| Compound | Symmetry | System | Theory | Remark | Result |
|---|---|---|---|---|---|
| YCoGe$_{2}$ | Cmcm, no. 63 | - | r2SCAN | - | cell volume per atom 18 Å³ per atom |
| AgRu(11$\bar{2}$0) surface | R$\bar{3}$m, no. 166 | 8.1 Å thick | PBEsol | - | WF 4.4 eV |
| SnSSe | C2/c | sheet, 2 layers | rVV10 | - | EA 5.6 eV |
| TaCo4Al5 | P4/mmm | (110) surface, 4.0 Å film | WC | - | DOS within ~0.2 eV of E$_{F}$ 1.067 states/eV per atom |
| Hf$_{2}$ZrCoCu$_{2}$Al$_{3}$(110) surface | Amm2, no. 38 | 7.5 Å thick | HSE06 | doubtful: it includes the strain energy of another functional's geometry | γ$_{surf}$ 2.4 J m-2 |
| Nb2Fe | I4/mmm | - | MEAM (force field) | - | single-crystal elastic constant C44 47.12 GPa; Poisson's ratio (Voigt–Reuss–Hill average) 0.372; isotropic aggregate V$_{P}$ 5.342 km/s; polycrystalline transverse sound velocity 2.415 km/s; Debye temperature from elastic constants 323.9 K |
| LaCo12B6 | R-3m | neutral H interstitial, 38-atom cell | r2SCAN | - | DOS within ~0.4 eV of E$_{F}$ 0.625 states/eV per atom; spin polarisation of the electronic states near the Fermi level -29.48 %; total spin magnetic moment of the cell 18.62 μ_B; max. atomic spin moment m$_{s}$ 1.412 μ_B |
| W$_{2}$TiSi$_{2}$C$_{5}$ | P3m1, no. 156 | neutral silicon vacancy (site 2 of 2), 40-atom supercell, elemental reference states | HSE06 | doubtful: it includes the strain energy of another functional's geometry | energy of formation 3.4 eV |